{"formula": "orthorhombic (Pca2_1) Hf0.5Zr0.5O2(001) ferroelectric capacitor with O-terminated IrO2(100) electrodes at zero bias", "case": "8 cation planes thick, ordered alloy, rutile IrO2 strained to fit the film, abrupt single-domain model, polarization counted from cubic fluorite, with 1/2 N added for each outermost cation at its top interface, at the bottom electrode", "xc": "PBEsol on r2SCAN+rVV10 geometries", "remark": "the same calculation in r2SCAN+rVV10 missed its lab check; an electrode reconstructed; includes any change in the interface's bonding", "electron barrier with polarization pointing away from the electrode minus that with it pointing toward the electrode [eV]": 1.80}
{"formula": "monoclinic HfO2", "sg": "P21/c", "case": "Ti(Hf)-N(i), net spin 0 μB at charge +3 and 1 μB at charge +2, in a metastable form at charge +3", "xc": "r2SCAN", "remark": "from an extrapolated curve; such barriers missed their lab check, and real ones can be far lower", "classical barrier for electron capture at charge state +3 (configuration-coordinate diagram) [eV]": 1.79}
{"formula": "CH3 adsorbed on CO-precovered Mo(321) with 9.0 CO per nm²", "case": "1.11 nm² cell", "xc": "r2SCAN+rVV10//rev-vdW-DF2", "remark": "the same calculation in rev-vdW-DF2 missed its lab check on clean surfaces; the layer has a lower arrangement that the search missed; the search may have missed a lower arrangement of the layer", "adsorption energy ΔE_ads (exothermic negative) [eV]": -2.15}
{"formula": "tetragonal MoSi2", "sg": "I4/mmm", "case": "stoichiometric crystal", "xc": "PBEsol + transition-state theory with r2SCAN vibrations", "remark": "the same calculation in r2SCAN missed its lab check on diffusion in compounds; may not be converged with the cell's size; a lower path may exist", "E_a of Si net-transport diffusivity (not tracer) at 300 °C, ∥ c [eV]": 3.54, "log₁₀(D_c / cm² s⁻¹) for net Si transport at 100 °C (non-tracer)": -48.3, "log₁₀(D_c / cm² s⁻¹) for net Si transport at 300 °C (non-tracer)": -31.6, "log₁₀(D_c / cm² s⁻¹) for net Si transport at 400 °C (non-tracer)": -27.0}
{"formula": "surface reaction MoCl5(ads) + SiI3(ads) → MoCl4(ads) + SiClI3(ads) on Si-terminated Mo5Si3(110)", "xc": "r2SCAN+rVV10//rev-vdW-DF2", "remark": "the same calculation in rev-vdW-DF2 missed its lab check; the saddle has no imaginary mode on a rigid slab; further bonds break past the saddle", "activation barrier from reactants adsorbed at infinite separation [eV]": 0.83}
{"formula": "TiN(111) with a mixed O/OH termination (O:OH = 2:1) filling all sites of the next N layer", "case": "Hf atom (in C11H24HfN3, which has no bond to the surface; bonded to 3 N and 5 C) of reacted HfCp(NMe2)3 (turned into C11H24HfN3 (with H from the slab, with no bond to the surface)), coverage 0.62 per nm²", "xc": "r2SCAN on r2SCAN+rVV10 geometries", "remark": "an idealized termination; other products may be lower; a charge-transfer final state, so the main line may lie higher", "Bader charge on core-ionised Hf, counting the hole's positive charge [e]": 2.04, "extra electrons in the adsorbate's Bader volumes with the core hole relative to the ground state (overestimate of charge transfer)": 1.00}
{"formula": "Zn diffusion along the coincidence interface of Mo(001) with TiN(001)", "case": "matched at 8:9 surface cells, rotated by 45°, TiN strained by -0.7% and -0.7%", "xc": "RPBE", "remark": "the same calculation in r2SCAN missed its lab check; an idealized interface", "energy of substitutional Zn above the most favourable Zn configuration there [eV]": 0.00}
{"formula": "amorphous Ga-Zn oxide (Ga:Zn = 1:5)", "case": "O atom (neighbours Ga at 1.82 Å (which has 3 O), Ga at 1.86 Å (4 O), Zn at 1.96 Å (4 O); 3.21 Å from the defect) at an O vacancy holding one H (charge 0; as H on metal; the missing O was bonded to 1 Ga and 2 Zn; nearest metals Zn at 1.8 Å, Zn at 2.1 Å, Zn at 2.7 Å, Ga at 2.7 Å and Zn at 2.8 Å)", "xc": "LAK on r2SCAN geometries", "remark": "not checked against measurements; a learned potential made the glass; this form is never the stable one in HSE06", "¹⁷O Fermi contact term [MHz]": -57.4, "principal ¹⁷O HFCC (smallest in magnitude) [MHz]": -42.7, "intermediate-magnitude ¹⁷O A-tensor principal component [MHz]": -43.0, "largest-magnitude principal component of the oxygen-17 hyperfine interaction [MHz]": -86.6}
{"formula": "silicon (001) (clean, 2x1 reconstruction)", "case": "band of the symmetric Si-Cl stretch of Cl bonded to Si (mixed with the Ge-Si stretch of Si bonded to three Cl and Ge; one mode per cell) at the reacting site after the step SiHCl3(g) → SiCl3* + H* (at the two atoms of one dimer (bare Ge and bare Ge)), 2.4 nm² cell", "xc": "r2SCAN+rVV10", "remark": "not checked against measurements; the product may have lower forms", "infrared intensity I_⊥ (per cell, field perpendicular to the surface plane) [km/mol]": 31}
{"formula": "In_i in amorphous Cu50Ta50", "case": "relaxed from the largest voids, mean over sites", "xc": "RPBE on r2SCAN geometries", "remark": "the same calculation in r2SCAN missed its lab check; a learned potential made the glass; single hops understate the barrier to diffusion", "smallest single-jump activation barrier [eV]": 0.99}
{"formula": "SiH3CH3 at Si-terminated WSi2(112) (tetragonal polymorph) precovered by 4.0 N(CH3)2 per nm²", "case": "1.24 nm² cell", "xc": "r2SCAN+rVV10//rev-vdW-DF2", "remark": "the same calculation in rev-vdW-DF2 missed its lab check on clean surfaces", "adsorption energy ΔE_ads (exothermic negative) [eV]": -0.31, "change in E_ads with respect to the pristine surface (positive = less strongly bound) [eV]": 0.01}
{"formula": "Ruddlesden-Popper Sr4Ti3O10 with 2 Ba for Sr in 2 formula units", "case": "lowest arrangement found, stress-free, space group Cm", "xc": "DD-PBE0 on r2SCAN+rVV10 geometries", "remark": "not checked against measurements", "calculated bandgap [eV]": 3.4}
{"formula": "monoclinic ZrO2", "sg": "P21/c", "case": "Al(Zr)-Al(Zr), charge -2", "xc": "r2SCAN", "remark": "such values missed their lab check", "initial-state O 1s core-level binding energy shift relative to the pristine crystal for an atom 1.2 Å from the defect center [eV]": -0.96, "initial-state O 1s core-level binding energy shift relative to the pristine crystal for an atom 2.0 Å from the defect center [eV]": -0.59, "initial-state O 1s core-level binding energy shift relative to the pristine crystal for an atom 2.1 Å from the defect center [eV]": -0.55, "initial-state O 1s core-level binding energy shift relative to the pristine crystal for an atom 2.4 Å from the defect center [eV]": -0.49, "initial-state O 1s core-level binding energy shift relative to the pristine crystal for an atom 2.7 Å from the defect center [eV]": -0.67, "initial-state O 1s BE shift vs. the perfect crystal (avg. of 2 atoms, 2.9 Å from defect center) [eV]": -0.54}
{"formula": "α-quartz SiO2", "case": "Al(Si)-H(i), net spin 1 μB at charge -1 and 0 μB at charge -2", "xc": "HSE06", "remark": "one charge is never the lowest (negative U); the pair isn't bound at some charges; such values missed their lab check", "structural relaxation energy of the q = -1 state from the atomic positions of the q = -2 state [eV]": 2.49, "structural relaxation energy of the q = -2 state from the atomic positions of the q = -1 state [eV]": 2.58}
{"formula": "monoclinic (P21/c) HfO2 with Ca on 3.12% of the cation sites and Ta on 6.25% of the cation sites", "case": "stress-free, one quasi-random Hf29Ta2CaO64 cell", "xc": "r2SCAN+rVV10", "remark": "not checked against measurements", "average ion-clamped dielectric constant ε_∞": 4.62}
{"formula": "monolayer MoS2 with 11.5 × 10¹⁴ cm⁻² of its sulfur atoms replaced by chlorine", "case": "reaction S(surface) + HCl(g) + 1/2 H2(g) → Cl(surface) + H2S(g), 1.40 nm² cell", "xc": "HSE06//r2SCAN+rVV10", "remark": "not checked against measurements", "average ΔE of reaction over the coverage range from 8.6 per nm² to the present coverage [eV]": 0.71}